With v2-sregTM, we obtain for Ca5Au2 (C2/c) (-3.6% uniaxial strain along [010]) a DOS near E<sub>F</sub> (about ±0.4 eV) of 0.834 states/eV per atom.
With HSE06, we obtain for Mg2SnSiAs4 (I-4) a strong-absorption onset (α = 10 μm⁻¹) of 2.647 eV, a reflectance R at λ = 589 nm of 30.14 %, a refractive index n (λ = 589 nm) of 3.431, an extinction coefficient at 589 nm of 0.102, a refractive index n (λ = 193 nm) of 1.794 and an extinction coefficient at 193 nm of 2.394.
Calculations on Cl1 Ga1 S1 (Amm2, No. 38) with HSE06+BSE yield a binding energy of the lowest zero-momentum exciton of 0.916 eV, a lowest dipole-allowed exciton energy of 3.528 eV and a refractive index n at 589 nm with electron-hole interaction of 2.137.
Calculations on Ag1 Co1 Cu1 (I4mm, No. 107) (under an applied pressure of 8 GPa) with LDA yield a total magnetic moment per atom of 0.5 μB per atom.
Calculations on Mo1 Ru2 Ti1 (P4/mmm, No. 123) (ε<sub>biax</sub> = +1.6% in the (100) plane, all other strains zero) with TPSS yield an avg. Fermi velocity v<sub>F</sub> of 4.214 10⁵ m/s.
Calculations on YSc2Al2N5 (R3m) with r2SCAN yield a mass density of 4.660 g/cm3, a mean nearest-neighbour distance of 2.188 Å, a unit-cell parameter a of 3.126 Å, a lattice parameter c of 38.26 Å and an average distance from the Al site to its 6 nearest neighbors of 2.131 Å.
Calculations on Fr4 Mg1 P2 (R-3m, No. 166) with HSE06 yield a calculated E<sub>gap</sub> of 0.7 eV.
With r2SCAN, we obtain for Mg<sub>2</sub>As<sub>2</sub>O<sub>7</sub> (magnesium pyroarsenate) (C2/m, No. 12) (in the unit cell of Mg<sub>2</sub>Ta<sub>2</sub>O<sub>7</sub>) a strong-absorption onset (α = 10 μm⁻¹) of 4.567 eV, a reflectance R at λ = 589 nm of 8.100 %, a refractive index n (λ = 589 nm) of 1.796, an extinction coefficient at 589 nm of 0.000, a refractive index n (λ = 193 nm) of 1.817 and an extinction coefficient at 193 nm of 0.414.
Calculations on Ba1 Ga4 O8 Pb1 (Pm, No. 6) with SevenNet-l3i5 (machine-learned potential) yield an incompressibility of 63 GPa.
Calculations on SrCaIr2O6 (C2/m) with optB88-vdW (remark: doubtful: it includes the strain energy of another functional's geometry) yield a ΔE<sub>f</sub> of -2.1 eV atom⁻¹.
With PBEsol, we obtain for ordered Ta<sub>1.5</sub>Nb<sub>1.5</sub>W (Imm2, No. 44) an atomic volume of 17 Å³ per atom.
Calculations on Co5 Pd4 (I4/mmm, No. 139) (ferromagnetic configuration) with LDA yield a DOS near E<sub>F</sub> (about ±0.2 eV) of 0.961 states/eV per atom, a spin polarisation in the vicinity of the Fermi level of -68.27 % and a highest spin moment of any atom of 1.802 Bohr magnetons.
With LAK, we obtain for Hg2C (Fm-3m) a ΔE<sub>f</sub> of 1.9 eV atom⁻¹.
Calculations on Pb1 S4 Sn1 Zn2 (R3m, No. 160) with SevenNet-l3i5 (machine-learned potential) (remark: doubtful: it relaxed to a cell whose proportions differ from the given one's by over 8%; without LO-TO splitting) yield a top zone-centre optical mode of 283 cm-1.
Calculations on CaCd (Pnma) with PBEsol yield a Debye temperature from elastic constants of 187.0 K.
Calculations on Al1 Hg7 (Fm-3m, No. 225) with HSE06 yield an atomic volume of 24 Å³ per atom.